Simulation summary

We ran DFT (PBEsol) on the 4-formula-unit SrTiO<sub>3</sub> perovskite supercell with 1 Cd substituted for Sr (stress-free, space group P1, pseudocubic axes a ≤ b ≤ c, single domain at 0 K and fixed strain) (remark: the same calculation in r2SCAN+rVV10 missed its lab check; a very soft mode makes the permittivity uncertain along one axis; functionals disagree over twofold along one direction; functionals disagree on how polar it is; the cell is polar, so this may be a frozen ferroelectric's response; omits the quantum motion that keeps real SrTiO3 non-polar) and found that its minimum eigenvalue of the total (electronic + ionic) dielectric tensor is 104, its intermediate principal component of the diagonalized static dielectric tensor is 154 and its static dielectric constant ε<sub>s</sub> (largest principal component) is 2770. When the 8-formula-unit SrTiO<sub>3</sub> perovskite supercell with 1 Ge substituted for Ti (sp. gr. R-3, zero-stress lattice held fixed, one domain at 0 K, pseudocubic a, b, c from shortest to longest) is calculated with r2SCAN+rVV10 with PBEsol's Born charges and ε∞ (remark: this method missed its lab check; a very soft mode makes the permittivity uncertain along one axis; functionals disagree over twofold along one direction; functionals disagree on whether it's polar; its symmetry isn't settled; omits the quantum motion that keeps real SrTiO3 non-polar), the minimum eigenvalue of the total (electronic + ionic) dielectric tensor is 482, the intermediate principal component of the diagonalized static dielectric tensor is 482 and the static dielectric constant ε<sub>s</sub> (largest principal component) is 540. When TiO<sub>2</sub> in the rutile structure with Zr occupying 5 of the Ti sites in 8 formula units (one quasi-random cell, stress-free, space group Imm2, the ideal rutile cell's axes a ≤ b, single domain at 0 K and fixed strain) is calculated with DFT (PBEsol) (remark: the same calculation in r2SCAN+rVV10 missed its lab check; the cell is polar, so this may be a frozen ferroelectric's response; undoped rutile TiO2 comes out much too soft), the minimum eigenvalue of the total (electronic + ionic) dielectric tensor is 33.6, the intermediate principal component of the diagonalized static dielectric tensor is 59.7 and the static dielectric constant ε<sub>s</sub> (largest principal component) is 61.0. When rutile TiO2 with 1 Sn for Ti in 8 formula units ((001) film at +2% biaxial strain, space group P1, the ideal rutile cell's axes a ≤ b, single domain at 0 K and fixed strain) is calculated with r2SCAN+rVV10 with PBEsol's Born charges and ε∞ (remark: this method missed its lab check; functionals disagree on whether it's polar; the cell is polar, so this may be a frozen ferroelectric's response; undoped rutile TiO2 comes out much too soft), the minimum eigenvalue of the total (electronic + ionic) dielectric tensor is 134, the intermediate principal component of the diagonalized static dielectric tensor is 208 and the static dielectric constant ε<sub>s</sub> (largest principal component) is 378. When TiO<sub>2</sub> in the rutile structure with La on 2 of the Ti sites and 1 O site left vacant in 8 formula units (most stable arrangement found, (001)-oriented film, +2% in-plane biaxial strain, P1 symmetry, axes of the ideal rutile cell, a ≤ b, monodomain, clamped-cell response at 0 K) is calculated with DFT (PBEsol) (remark: the same calculation in r2SCAN+rVV10 missed its lab check; the rutile cell is partly reconstructed; the cell is polar, so this may be a frozen ferroelectric's response; undoped rutile TiO2 comes out much too soft), the minimum eigenvalue of the total (electronic + ionic) dielectric tensor is 13.7, the intermediate principal component of the diagonalized static dielectric tensor is 34.4 and the static dielectric constant ε<sub>s</sub> (largest principal component) is 49.5. When the 4-formula-unit SrTiO<sub>3</sub> perovskite supercell with 3 Ba substituted for Sr (lowest arrangement found, (111) film clamped to the lattice of SrRuO3, space group Pm, pseudocubic axes a ≤ b ≤ c, single domain at 0 K and fixed strain) is calculated with DFT-LDA (remark: the same calculation in r2SCAN+rVV10 missed its lab check; functionals disagree over twofold along one direction; for one orientation of the dopants; the cell is polar, so this may be a frozen ferroelectric's response; omits the quantum motion that keeps real SrTiO3 non-polar), the minimum eigenvalue of the total (electronic + ionic) dielectric tensor is 198, the intermediate principal component of the diagonalized static dielectric tensor is 221 and the static dielectric constant ε<sub>s</sub> (largest principal component) is 263. When rutile TiO2 ((111) film strained 25% of the way to the lattice of SnO2, space group C2/c, the ideal rutile cell's axes a ≤ b, single domain at 0 K and fixed strain) is calculated with DFT-LDA (remark: the same calculation in r2SCAN+rVV10 missed its lab check; its symmetry isn't settled; undoped rutile TiO2 comes out much too soft), the minimum eigenvalue of the total (electronic + ionic) dielectric tensor is 258, the intermediate principal component of the diagonalized static dielectric tensor is 304 and the static dielectric constant ε<sub>s</sub> (largest principal component) is 1340. When the rutile polymorph of TiO<sub>2</sub> ((110) layer at 25% of the full epitaxial strain imposed by IrO<sub>2</sub>, P42/mnm symmetry, ideal rutile setting with a ≤ b, single-domain response at constant strain and 0 K) is calculated with r2SCAN+rVV10 with PBEsol's Born charges and ε∞ (remark: this method missed its lab check; functionals disagree on whether it's polar; its symmetry isn't settled; one mode may be slightly unstable; undoped rutile TiO2 comes out much too soft), the minimum eigenvalue of the total (electronic + ionic) dielectric tensor is 460, the intermediate principal component of the diagonalized static dielectric tensor is 474 and the static dielectric constant ε<sub>s</sub> (largest principal component) is 11880. When anatase TiO2 with 1 B for Ti and 1 F for O in 8 formula units (lowest arrangement found, stress-free, space group P1, the ideal anatase cell's axes a ≤ b, single domain at 0 K and fixed strain) is calculated with r2SCAN+rVV10 with PBEsol's Born charges and ε∞ (remark: this method missed its lab check; the cell is polar, so this may be a frozen ferroelectric's response), the minimum eigenvalue of the total (electronic + ionic) dielectric tensor is 24.2, the intermediate principal component of the diagonalized static dielectric tensor is 35.6 and the static dielectric constant ε<sub>s</sub> (largest principal component) is 48.0. We ran DFT (PBEsol) on perovskite SrHfO3 ((001) film at +3% biaxial strain, space group Pnma, pseudocubic axes a ≤ b, single domain at 0 K and fixed strain) (remark: not checked against measurements) and found that its minimum eigenvalue of the total (electronic + ionic) dielectric tensor is 27.8, its intermediate principal component of the diagonalized static dielectric tensor is 44.1 and its static dielectric constant ε<sub>s</sub> (largest principal component) is 79.2. When layered perovskite Sr<sub>2</sub>TiO<sub>4</sub> (Ruddlesden-Popper) with 1 K in place of Sr and 1 Ta in place of Ti for every 4 formula units (lowest arrangement found, stress-free, space group Pmm2, the ideal Ruddlesden-Popper cell's axes a ≤ b, single domain at 0 K and fixed strain) is calculated with DFT (PBEsol) (remark: the same calculation in r2SCAN+rVV10 missed its lab check; the cell is polar, so this may be a frozen ferroelectric's response), the minimum eigenvalue of the total (electronic + ionic) dielectric tensor is 17.5, the intermediate principal component of the diagonalized static dielectric tensor is 134 and the static dielectric constant ε<sub>s</sub> (largest principal component) is 138. We ran DFT (PBEsol) on a perovskite SrHfO<sub>3</sub> supercell of 8 formula units with 2 Hf replaced by Al and 1 O removed (lowest arrangement found, stress-free, space group Amm2, pseudocubic axes a ≤ b ≤ c, single domain at 0 K and fixed strain) (remark: the same calculation in r2SCAN+rVV10 missed its lab check) and found that its minimum eigenvalue of the total (electronic + ionic) dielectric tensor is 21.6, its intermediate principal component of the diagonalized static dielectric tensor is 30.6 and its static dielectric constant ε<sub>s</sub> (largest principal component) is 31.1. When perovskite SrTiO3 ((111) film at -0.5% biaxial strain, space group P-1, pseudocubic axes a ≤ b ≤ c, single domain at 0 K and fixed strain) is calculated with DFT-LDA (remark: the same calculation in r2SCAN+rVV10 missed its lab check; functionals disagree over twofold along one direction; functionals disagree on whether it's polar; omits the quantum motion that keeps real SrTiO3 non-polar), the minimum eigenvalue of the total (electronic + ionic) dielectric tensor is 312, the intermediate principal component of the diagonalized static dielectric tensor is 436 and the static dielectric constant ε<sub>s</sub> (largest principal component) is 510. When perovskite SrTiO3 with 3 Ba for Sr in 4 formula units (lowest arrangement found, (110) film at -2% biaxial strain, space group Pmm2, pseudocubic axes a ≤ b, single domain at 0 K and fixed strain) is calculated with DFT-LDA (remark: the same calculation in r2SCAN+rVV10 missed its lab check; for one orientation of the dopants; the cell is polar, so this may be a frozen ferroelectric's response; omits the quantum motion that keeps real SrTiO3 non-polar), the minimum eigenvalue of the total (electronic + ionic) dielectric tensor is 87.9, the intermediate principal component of the diagonalized static dielectric tensor is 101 and the static dielectric constant ε<sub>s</sub> (largest principal component) is 113. We ran DFT-LDA on the 8-formula-unit BaTiO<sub>3</sub> perovskite supercell with 1 Si substituted for Ti (sp. gr. R3m, zero-stress lattice held fixed, one domain at 0 K, pseudocubic a, b, c from shortest to longest) (remark: the same calculation in r2SCAN+rVV10 missed its lab check; functionals give different space groups; the cell is polar, so this may be a frozen ferroelectric's response) and found that its minimum eigenvalue of the total (electronic + ionic) dielectric tensor is 80.0, its intermediate principal component of the diagonalized static dielectric tensor is 138 and its static dielectric constant ε<sub>s</sub> (largest principal component) is 138. When anatase-type TiO<sub>2</sub> with 1 Zn on the Ti sublattice and 1 Zn in interstitial positions per 8 formula units (lowest in energy of the arrangements tried, relaxed to σ<sub>ij</sub> = 0, P1 space group, ideal anatase frame with a ≤ b, one domain, fixed-strain response at 0 K) is calculated with DFT-LDA (remark: the same calculation in r2SCAN+rVV10 missed its lab check; the cell is polar, so this may be a frozen ferroelectric's response), the minimum eigenvalue of the total (electronic + ionic) dielectric tensor is 24.6, the intermediate principal component of the diagonalized static dielectric tensor is 46.1 and the static dielectric constant ε<sub>s</sub> (largest principal component) is 59.1. When the rutile polymorph of TiO<sub>2</sub> ((101) film at +0.5% biaxial strain, space group P21/c, the ideal rutile cell's axes, single domain at 0 K and fixed strain) is calculated with DFT-LDA (remark: the same calculation in r2SCAN+rVV10 missed its lab check; undoped rutile TiO2 comes out much too soft), the minimum eigenvalue of the total (electronic + ionic) dielectric tensor is 222, the intermediate principal component of the diagonalized static dielectric tensor is 239 and the static dielectric constant ε<sub>s</sub> (largest principal component) is 437. When TiO<sub>2</sub> in the rutile structure with Al on 2 of the Ti sites and 1 O site left vacant in 8 formula units (film orientation: (001), biaxial strain: -1%, space group: Cm, configuration: lowest in energy found, axes: ideal rutile with a ≤ b, conditions: single domain, 0 K, fixed strain) is calculated with DFT-LDA (remark: the same calculation in r2SCAN+rVV10 missed its lab check; undoped rutile TiO2 comes out much too soft), the minimum eigenvalue of the total (electronic + ionic) dielectric tensor is 27.5, the intermediate principal component of the diagonalized static dielectric tensor is 38.4 and the static dielectric constant ε<sub>s</sub> (largest principal component) is 64.9. When perovskite SrTiO3 ((111) film clamped to the lattice of SrIrO3, space group Cc, pseudocubic axes a ≤ b ≤ c, single domain at 0 K and fixed strain) is calculated with r2SCAN+rVV10 with PBEsol's Born charges and ε∞ (remark: this method missed its lab check; a very soft mode makes the permittivity uncertain normal to the film; functionals disagree over twofold along one direction; functionals disagree on how polar it is; the cell is polar, so this may be a frozen ferroelectric's response; omits the quantum motion that keeps real SrTiO3 non-polar), the minimum eigenvalue of the total (electronic + ionic) dielectric tensor is 120, the intermediate principal component of the diagonalized static dielectric tensor is 202 and the static dielectric constant ε<sub>s</sub> (largest principal component) is 414. We ran DFT (PBEsol) on Al-doped anatase TiO<sub>2</sub> with 4 Al substituting for Ti and 2 oxygen vacancies per 8 formula units (lowest in energy of the arrangements tried, relaxed to σ<sub>ij</sub> = 0, P1 space group, ideal anatase frame with a ≤ b, one domain, fixed-strain response at 0 K) (remark: the same calculation in r2SCAN+rVV10 missed its lab check; the anatase cell is probably only metastable; the anatase cell is partly reconstructed) and found that its minimum eigenvalue of the total (electronic + ionic) dielectric tensor is 10.8, its intermediate principal component of the diagonalized static dielectric tensor is 16.3 and its static dielectric constant ε<sub>s</sub> (largest principal component) is 18.7. We ran DFT-LDA on perovskite DyAlO3 (stress-free, space group Pnma, pseudocubic axes a ≤ b ≤ c, single domain at 0 K and fixed strain) and found that its minimum eigenvalue of the total (electronic + ionic) dielectric tensor is 15.2, its intermediate principal component of the diagonalized static dielectric tensor is 15.3 and its static dielectric constant ε<sub>s</sub> (largest principal component) is 16.9. We ran DFT (PBEsol) on anatase-type TiO<sub>2</sub> containing 2 interstitial Li and 2 Ti-site Y for every 8 formula units (space group P-1, lowest-energy configuration sampled, fully relaxed at zero pressure, a ≤ b in the parent anatase frame, single domain, strain held fixed, 0 K) (remark: the same calculation in r2SCAN+rVV10 missed its lab check; the anatase cell is partly reconstructed) and found that its minimum eigenvalue of the total (electronic + ionic) dielectric tensor is 24.5, its intermediate principal component of the diagonalized static dielectric tensor is 30.9 and its static dielectric constant ε<sub>s</sub> (largest principal component) is 45.2. We ran DFT-LDA on Be-doped rock-salt MgO (4 Be replacing Mg in 16 formula units) (one special quasirandom structure, stress-free geometry, space group P1, pseudocubic a ≤ b ≤ c, mechanically clamped single domain at 0 K) (remark: the same calculation in r2SCAN+rVV10 missed its lab check; r2SCAN+rVV10 misses the rise in permittivity seen in real (Be,Mg)O films) and found that its minimum eigenvalue of the total (electronic + ionic) dielectric tensor is 8.73, its intermediate principal component of the diagonalized static dielectric tensor is 9.04 and its static dielectric constant ε<sub>s</sub> (largest principal component) is 11.6. When a perovskite SrHfO<sub>3</sub> supercell of 8 formula units with 1 Hf replaced by Mg and another 2 by Ta (lowest arrangement found, stress-free, space group P-1, pseudocubic axes a ≤ b ≤ c, single domain at 0 K and fixed strain) is calculated with r2SCAN+rVV10 with PBEsol's Born charges and ε∞ (remark: this method missed its lab check), the minimum eigenvalue of the total (electronic + ionic) dielectric tensor is 27.2, the intermediate principal component of the diagonalized static dielectric tensor is 28.9 and the static dielectric constant ε<sub>s</sub> (largest principal component) is 37.3. We ran r2SCAN+rVV10 with PBEsol's Born charges and ε∞ on Sr<sub>5</sub>Ti<sub>4</sub>O<sub>13</sub> in the Ruddlesden-Popper structure ((001) film at -0.5% biaxial strain, space group Ccce, the ideal Ruddlesden-Popper cell's axes a ≤ b, single domain at 0 K and fixed strain) (remark: this method missed its lab check) and found that its minimum eigenvalue of the total (electronic + ionic) dielectric tensor is 52.2, its intermediate principal component of the diagonalized static dielectric tensor is 219 and its static dielectric constant ε<sub>s</sub> (largest principal component) is 228. When TiO<sub>2</sub> in the rutile structure with Ge occupying 1 of the Ti sites in 8 formula units ((110) film coherently strained to MoO<sub>2</sub>, space group Cm, ideal rutile axes with a ≤ b, single domain, constant strain, T = 0 K) is calculated with DFT (PBEsol) (remark: the same calculation in r2SCAN+rVV10 missed its lab check; for one orientation of the dopants; the cell is polar, so this may be a frozen ferroelectric's response; undoped rutile TiO2 comes out much too soft), the minimum eigenvalue of the total (electronic + ionic) dielectric tensor is 38.6, the intermediate principal component of the diagonalized static dielectric tensor is 71.2 and the static dielectric constant ε<sub>s</sub> (largest principal component) is 80.9. We ran r2SCAN+rVV10 with PBEsol's Born charges and ε∞ on a rutile TiO<sub>2</sub>/HfO<sub>2</sub> (100) superlattice (2 and 2 cation planes in turn, stress-free, space group Pc, the ideal rutile cell's axes, single domain at 0 K and fixed strain) (remark: this method missed its lab check; the cell is polar, so this may be a frozen ferroelectric's response; undoped rutile TiO2 comes out much too soft) and found that its minimum eigenvalue of the total (electronic + ionic) dielectric tensor is 34.6, its intermediate principal component of the diagonalized static dielectric tensor is 36.5 and its static dielectric constant ε<sub>s</sub> (largest principal component) is 44.3. We ran DFT (PBEsol) on perovskite CdHfO3 (stress-free, space group R3c, pseudocubic axes a ≤ b ≤ c, single domain at 0 K and fixed strain) (remark: not checked against measurements) and found that its minimum eigenvalue of the total (electronic + ionic) dielectric tensor is 22.3, its intermediate principal component of the diagonalized static dielectric tensor is 22.3 and its static dielectric constant ε<sub>s</sub> (largest principal component) is 32.3. We ran DFT (PBEsol) on the perovskite polymorph of KNbO<sub>3</sub> ((001) film at -1% biaxial strain, space group Cm, pseudocubic axes a ≤ b, single domain at 0 K and fixed strain) (remark: the same calculation in r2SCAN+rVV10 missed its lab check; functionals give different space groups; the cell is polar, so this may be a frozen ferroelectric's response) and found that its minimum eigenvalue of the total (electronic + ionic) dielectric tensor is 20.3, its intermediate principal component of the diagonalized static dielectric tensor is 113 and its static dielectric constant ε<sub>s</sub> (largest principal component) is 172. We ran DFT-LDA on a (001) superlattice of rutile TiO2 and ZrO2 (3 and 1 cation planes in turn, stress-free, space group Imma, the ideal rutile cell's axes a ≤ b, single domain at 0 K and fixed strain) (remark: the same calculation in r2SCAN+rVV10 missed its lab check; undoped rutile TiO2 comes out much too soft) and found that its minimum eigenvalue of the total (electronic + ionic) dielectric tensor is 40.0, its intermediate principal component of the diagonalized static dielectric tensor is 88.3 and its static dielectric constant ε<sub>s</sub> (largest principal component) is 192. When Ca<sub>2</sub>ZrO<sub>4</sub> in the Ruddlesden-Popper structure ((001) film at -2% biaxial strain, space group Pbca, the ideal Ruddlesden-Popper cell's axes a ≤ b, single domain at 0 K and fixed strain) is calculated with DFT (PBEsol) (remark: not checked against measurements), the minimum eigenvalue of the total (electronic + ionic) dielectric tensor is 16.7, the intermediate principal component of the diagonalized static dielectric tensor is 23.0 and the static dielectric constant ε<sub>s</sub> (largest principal component) is 25.2. When rutile-phase TiO<sub>2</sub> in which, per 12 formula units, Ta occupies 4 of the Ti sites and 1 Ti site is left empty (lowest arrangement found, stress-free, space group Pm, the ideal rutile cell's axes a ≤ b, single domain at 0 K and fixed strain) is calculated with r2SCAN+rVV10 with PBEsol's Born charges and ε∞ (remark: this method missed its lab check; the rutile cell can't hold a distortion that may lower it; a very soft mode makes the permittivity uncertain along one axis; functionals disagree on whether it's polar; undoped rutile TiO2 comes out much too soft), the minimum eigenvalue of the total (electronic + ionic) dielectric tensor is 109, the intermediate principal component of the diagonalized static dielectric tensor is 345 and the static dielectric constant ε<sub>s</sub> (largest principal component) is 530.